- LaAlBr6 in #91: r2SCAN volume 48.7 Å^3/atom